Computed values

r2SCAN run on Th3Al2C2 (I4/mmm, No. 139) finished: interband imaginary permittivity ε″ at 0.5 eV = 23, interband imaginary permittivity ε″ at 0.75 eV = 29, interband imaginary permittivity ε″ at 1 eV = 31, interband imaginary permittivity ε″ at 1.25 eV = 27, interband imaginary permittivity ε″ at 1.5 eV = 32, interband imaginary permittivity ε″ at 2 eV = 23
r2SCAN run on SrRuSi2 (P21/m) finished: interband imaginary permittivity ε″ at 3 eV = 11, interband imaginary permittivity ε″ at 5 eV = 6.6
r2SCAN run on LaYAu4 (P4/mmm, No. 123) finished: interband imaginary permittivity ε″ at 3 eV = 10, interband imaginary permittivity ε″ at 5 eV = 7.9
r2SCAN run on HfZrPdAg (P4mm, No. 99) finished: interband imaginary permittivity ε″ at 3 eV = 17, interband imaginary permittivity ε″ at 5 eV = 8.7